Calculated properties

PBE predicts that monoclinic AgCu7O4 (space group C2/m) (+3% (001) biaxial strain) has an E_strained − E_unstrained of 2.050 meV atom⁻¹ and an average in-plane stress (tensile positive) of 0.738 GPa.

GFN1-xTB (tight binding) gives orthorhombic SnGe5 (space group Imm2) (+0.8% (100) biaxial strain) an E_strained − E_unstrained of 1.241 meV atom⁻¹ and an average in-plane stress (tensile positive) of 0.972 GPa.

PBEsol gives rock-salt strontium telluride (+2% [111] uniaxial strain, lateral dimensions fixed) an E_strained − E_unstrained of 1.878 meV atom⁻¹ and a uniaxial stress (tension positive) of 1.093 GPa.

MACE-MPA-0 (machine-learned potential) predicts that a two-dimensional crystal of Ta2PdSe6 (uniaxial strain of +1.6% in the sheet plane, transverse to the shortest primitive vector) has an E_strained − E_unstrained of 2.189 meV atom⁻¹ and an in-plane uniaxial stress (+ tensile, − compressive) of 1.201 N/m.

GFN1-xTB (tight binding) gives brookite titania (+3.6% [010]/[001] shear strain) an E_strained − E_unstrained of 2.396 meV atom⁻¹ and a shearing stress of 2.227 GPa.

PET-OMat-S (machine-learned potential) gives tetragonal Hf2ZrTiO8 (space group P-42m) (+1.5% (001) biaxial strain) an E_strained − E_unstrained of 6.223 meV atom⁻¹ and an average in-plane stress (tensile positive) of 5.909 GPa.

SevenNet-l3i5 (machine-learned potential) gives Pt2AgCu5 (space group Cmmm) (-0.75% biaxial strain in the (010) plane) an E_strained − E_unstrained of 0.834 meV atom⁻¹ and an average in-plane stress (tensile positive) of -1.328 GPa.

rSCAN gives fluorite magnesium fluoride (-3% [110] uniaxial strain, lateral dimensions fixed) an E_strained − E_unstrained of 6.257 meV atom⁻¹ and a uniaxial stress (tension positive) of -6.151 GPa.

EAM (force field) predicts that tetragonal Fe4Co3Pt (space group P4/mmm) (+1% (100) biaxial strain) has an E_strained − E_unstrained of 1.238 meV atom⁻¹ and an average in-plane stress (tensile positive) of 1.751 GPa.

r2SCAN predicts that RuCuAl4 (space group P4/nmm) (-2% biaxial strain in the (001) plane) (remark: doubtful) has an E_strained − E_unstrained of 6.733 meV atom⁻¹.

PET-MAD-S 1.6 (machine-learned potential) gives Ag2PdO2 (space group Immm) (+2.25% shear strain between [010] and [001]) an E_strained − E_unstrained of 0.209 meV atom⁻¹ and a shearing stress of 0.199 GPa.

SevenNet-0+D3(BJ) (machine-learned potential) predicts that orthorhombic Sb2SSeI2 (space group Pmn21) (+1.8% [100]/[001] shear strain) has an E_strained − E_unstrained of 0.357 meV atom⁻¹ and a shearing stress of 0.210 GPa.

SevenNet-0 (machine-learned potential) predicts that GaPN2O (space group Cm) (+1.5% biaxial strain in the (001) plane) has an E_strained − E_unstrained of 5.347 meV atom⁻¹ and an average in-plane stress (tensile positive) of 4.520 GPa.

PET-OMat-S (machine-learned potential) gives monoclinic Hf5ZrN6 (space group P2/m) (+2% (001) biaxial strain, out-of-plane dimension fixed) an E_strained − E_unstrained of 15.89 meV atom⁻¹ and an average in-plane stress (tensile positive) of 10.39 GPa.

SevenNet-l3i5 (machine-learned potential) predicts that MgCd3ZnTe5 (space group Cm) (+2% biaxial strain in the (001) plane) has an E_strained − E_unstrained of 3.856 meV atom⁻¹ and an average in-plane stress (tensile positive) of 0.885 GPa.

SevenNet-0+D3(BJ) (machine-learned potential) predicts that orthorhombic magnesium silicon nitride (space group Pna21) (-3% (100) biaxial strain, out-of-plane dimension fixed) has an E_strained − E_unstrained of 27.40 meV atom⁻¹ and an average in-plane stress (tensile positive) of -14.73 GPa.

MACE-MPA-0 (machine-learned potential) gives monoclinic Fe2PtNi2 (space group Cm) (+1.5% (001) biaxial strain) an E_strained − E_unstrained of 3.176 meV atom⁻¹ and an average in-plane stress (tensile positive) of 2.609 GPa.

PBEsol gives a sheet of W3S4Se2 (+3% uniaxial strain along a shortest lattice vector) an E_strained − E_unstrained of 10.36 meV atom⁻¹ and an in-plane uniaxial stress (+ tensile, − compressive) of 3.703 N/m.

MACE-MPA-0 (machine-learned potential) predicts that cubic K2SiF6 (space group Fm-3m) (-1.5% uniaxial strain along [111]) has an E_strained − E_unstrained of 0.262 meV atom⁻¹ and a uniaxial stress (tension positive) of -0.348 GPa.

MEAM (force field) gives Co6Pd (space group C2/m) (+2.4% biaxial strain in the (001) plane, other dimensions held) an E_strained − E_unstrained of 20.96 meV atom⁻¹ and an average in-plane stress (tensile positive) of 11.20 GPa.

PBEsol predicts that Cs2LiVO4 (space group Cmc21) (+2% biaxial strain in the (001) plane, other dimensions held) has an E_strained − E_unstrained of 2.801 meV atom⁻¹ and an average in-plane stress (tensile positive) of 1.400 GPa.

MACE-MPA-0+D3(BJ) (machine-learned potential) predicts that MgGeN2 (space group P3m1) (-1.5% biaxial strain in the (0001) plane) has an E_strained − E_unstrained of 4.949 meV atom⁻¹ and an average in-plane stress (tensile positive) of -4.407 GPa.

PET-MAD-S 1.6 (machine-learned potential) predicts that M'-YTaO4 (space group P2/c) (+2.4% biaxial strain in the (001) plane) has an E_strained − E_unstrained of 10.96 meV atom⁻¹ and an average in-plane stress (tensile positive) of 5.686 GPa.

PBEsol gives orthorhombic Rb2Pd3Se4 (space group Fddd) (+0.75% (001) biaxial strain) an E_strained − E_unstrained of 0.534 meV atom⁻¹ and an average in-plane stress (tensile positive) of 0.450 GPa.

r2SCAN+rVV10 gives trigonal InGa3Se4 (space group P3m1) (+2.4% [11-20] uniaxial strain) an E_strained − E_unstrained of 3.642 meV atom⁻¹ and a uniaxial stress (tension positive) of 1.858 GPa.

PET-OMat-S+D3(BJ) (machine-learned potential) gives monoclinic Ca3MnO4 (space group C2/m) (-0.5% (010) biaxial strain) an E_strained − E_unstrained of 0.486 meV atom⁻¹ and an average in-plane stress (tensile positive) of -1.194 GPa.

PET-OMAD-S (machine-learned potential) predicts that SnSi7C8 (space group R3m) (+2% uniaxial strain along [11-20]) has an E_strained − E_unstrained of 5.096 meV atom⁻¹ and a uniaxial stress (tension positive) of 7.391 GPa.

LDA gives trigonal CdAl2HfO6 (space group P-3m1) (+3% (0001) biaxial strain, out-of-plane dimension fixed) an E_strained − E_unstrained of 22.62 meV atom⁻¹ and an average in-plane stress (tensile positive) of 10.60 GPa.

MACE-MPA-0 (machine-learned potential) predicts that cubic Sn3Si5 (space group P-43m) (+1.2% [111] uniaxial strain) has an E_strained − E_unstrained of 0.981 meV atom⁻¹ and a uniaxial stress (tension positive) of 1.008 GPa.

PBE+D3(BJ) predicts that CdI2-type hafnium disulphide (+2% [11-20] uniaxial strain) has an E_strained − E_unstrained of 3.478 meV atom⁻¹ and a uniaxial stress (tension positive) of 2.638 GPa.

PBE+D3 gives wurtzite aluminum nitride (space group P63mc) (+2.4% (11-20) biaxial strain) an E_strained − E_unstrained of 15.08 meV atom⁻¹ and an average in-plane stress (tensile positive) of 9.346 GPa.

PBEsol predicts that tetragonal rutile stannic oxide (+1.6% [001] uniaxial strain, lateral dimensions fixed) has an E_strained − E_unstrained of 3.630 meV atom⁻¹ and a uniaxial stress (tension positive) of 6.215 GPa.